Calculated properties

compound	symmetry	case	theory	remark	result
a-InGaZnO4	-	H atom (neighbours Ga at 1.54 Å (which has 3 O); nearest O at 2.39 and 2.78 Å) at an O vacancy with one H 2.3 Å away (charge -1; as H on metal; the missing O was bonded to 1 In and 2 Ga; the metals nearest to the vacant site are Ga at 1.5 Å, Zn at 1.6 Å, Zn at 2.3 Å, Ga at 2.5 Å and Ga at 3.0 Å)	LAK on r2SCAN geometries	such values missed their lab check, which had only other elements; a learned potential made the glass; metals trap two of the electrons, and in HSE06 such forms are almost never as stable as charge +1	²H C_Q 0.081 MHz; η (EFG) 0.09
amorphous Ga-Zn oxide (Ga:Zn = 1:2)	-	O atom (bonded to 1 Ga and 2 Zn; 3.28 Å from the defect) at an O vacancy holding one H (charge -1; as H on metal; the missing O was bonded to 3 Ga; nearest metals Ga at 1.5 Å, Ga at 1.9 Å, Ga at 2.0 Å, Zn at 2.5 Å and Zn at 3.4 Å)	HSE06 on r2SCAN geometries	such values missed their lab check; a learned potential made the glass; it may ionize in a larger cell; metals trap two of the electrons, and in HSE06 such forms are almost never as stable as charge +1	¹⁷O quadrupole coupling C_Q (eQV_zz/h) 5.76 MHz
Pt2Si	#139	freestanding 1.32-nm-thick (101)-oriented thin film, [010] transport at 300 K, 12 atomic layers, two Pt-terminated surfaces with an as-cut outer Pt–Si interlayer distance of 0.82 Å	RPBE on rescaled r2SCAN geometries	not checked against measurements	ballistic conductance per unit width at E − EF = -0.2 eV 6.74 G₀/nm; ballistic conductance per unit width at E − EF = -0.1 eV 6.39 G₀/nm; ballistic conductance per unit width at E − EF = +0.1 eV 7.97 G₀/nm; ballistic conductance per unit width at E − EF = +0.2 eV 8.38 G₀/nm
O_i near the a-Al2O3/a-InGa3Zn2O8 interface	-	2.2 Å from interface 1 inside amorphous InGa3Zn2O8, coordinated by 1 Al + 1 In + 1 Zn in the +2 charge state and by 2 Al + 1 Ga + 1 Zn in the -2 state	HISS	one site in one model; includes a wider rearrangement of the stack; the defect moves or rebonds away from this site; not converged with the cell's size; the same calculation in HSE06 missed its lab check	disproportionation energy U_eff for 2 D^q → D^(q+1) + D^(q−1), q = +1 -0.35 eV
amorphous GaZnO_x (Ga/Zn = 2/1)	-	O atom (neighbours Ga at 1.81 Å (which has 4 O), Zn at 1.90 Å (4 O), Zn at 1.90 Å (4 O); 3.13 Å from the defect) at an O vacancy (charge +2; the missing O was bonded to 2 Ga and 2 Zn; nearest metals Ga at 2.1 Å, Zn at 2.2 Å, Ga at 2.4 Å, Ga at 3.5 Å and Zn at 3.5 Å)	HSE06 ΔSCF on r2SCAN geometries	not checked against measurements; a learned potential made the glass; includes a lasting rearrangement of the glass; without the cell's charged background, about 0.2 eV higher per unit of positive charge	O 1s core-level binding energy shift relative to the O average in the defect-free film -0.53 eV
N-on-O substitution near the SiO2/polar Al0.25Ga0.75N interfaces	-	1.1 Å deep in a-SiO2 beyond interface no. 1 (metal-polar Al0.25Ga0.75N(0001)), 1 Al and 1 Si around the site	r²SCAN	one site in one model; the same calculation in HSE06 missed its lab check	Et − Ev (+2/+1), Al0.25Ga0.75N 0.08 eV; Et − Ev (+1/0), Al0.25Ga0.75N 0.89 eV; Et − Ev (0/-1), Al0.25Ga0.75N 2.13 eV
gas-phase dissociative ionization e⁻ + Pd(OH)(dmap) → Pd(dmap)⁺ + OH + 2 e⁻	-	dmap: 1-dimethylamino-2-propoxo	ωB97M-V//ωB97X-D3(BJ)	not checked against measurements	reaction threshold energy from thermochemistry at 0 K 9.68 eV
CoSi2	Fm-3m	antisite disorder, long-range order parameter 0.50, where 1 is ordered and 0 random, begun with parallel moments	LDA on PBEsol geometries	the lattice partly rebuilt itself on relaxing; a cell changed shape, which a film might not allow; not fully relaxed	mean absolute local magnetic moment 0.01 Bohr magnetons; largest local magnetic moment magnitude 0.98 Bohr magnetons